First-principles data

When Ga_Pd in A15 V3Pd (Ga doping level: 25%) is calculated with DFT-r2SCAN, the density of states within about 0.4 eV of the Fermi level is 1.067 states/eV per atom.
When Ga3Al4P2As5 (R3m) is calculated with HISS, the computed widest gap near the Fermi level is 1.982 eV and the computed gap between filled and empty levels is 1.982 eV.
When Pb_In in Y6PtIn2 (P-62m, no. 189) (1/6 substitution) is calculated with r²SCAN+SOC, the substitution energy is -0.4 eV.
We ran DFT-PBEsol on a (001) film of HfCrP (about 8 Å thick, with Zr for the outermost Hf) and found that its density of states within about 0.2 eV of the Fermi level is 0.821 states/eV per atom.
When Sc2Te (P4/nmm, no. 129) is calculated with PET-MAD-S 1.6 (machine-learned potential), the volume is 26 Å³/atom.
When C substituting for N in Y2NO (R-3m) (1 in 7) is calculated with MS-PBEl (remark: doubtful: it includes the strain energy of another functional's geometry), the substitution energy is 1.9 eV.
We ran HISS on H_O in BaB2PbO6 (R-3, no. 148) (1/24 substitution) (remark: doubtful) and found that its computed widest gap near the Fermi level is 1.706 eV.
We ran DFT-HSE06 on neutral V_Y (6-fold site) in Y4GaN3 (P63/mmc, no. 194) (48-atom simulation cell, with respect to the elemental phases) (remark: doubtful: it includes the strain energy of another functional's geometry) and found that its defect formation energy is 4.6 eV.
We ran DFT (LDA) on the (10-11) surface of V4W (R-3m) (10.6 Å film) and found that its work function is 4.0 eV.
When Ba2Ca3Ag2 (C2/m, no. 12) is calculated with HSE03, the density of states within about 0.2 eV of the Fermi level is 0.779 states/eV per atom.
When Ge_P (site 2 of 2) in GaAl5N4P2 (Cm, no. 8) (1/8 substitution) is calculated with DFT-r2SCAN (remark: doubtful), the net spin moment of the cell is 0.333 μB and the largest spin moment on one atom is 0.074 μB.
When the (010) surface plane of CaAgGe2 (P21/m, no. 11) (8.5 Å thin film) is calculated with r²SCAN+SOC, the computed band gap is 0.0 eV.
We ran DFT-r2SCAN on Bi substituting for Si (site 1 of 4) in Ge3Si (P3m1) (1 in 12) and found that its computed gap between filled and empty levels is 0.000 eV.
We ran optB86b-vdW on Sr_Ba in BaSnO3 (Imma, no. 74) (1/6 substitution) (remark: doubtful: it includes the strain energy of another functional's geometry) and found that its substitution energy is 0.1 eV.
When Ba6Pt2Au (P-31m) is calculated with vdW-DF-cx, the density of states within about 0.4 eV of the Fermi level is 0.546 states/eV per atom.
We ran GAM on B_C (4-fold site) in Al6C3N2 (R-3m, no. 166) (1/12 substitution) (remark: doubtful) and found that its substitution energy is 1.9 eV.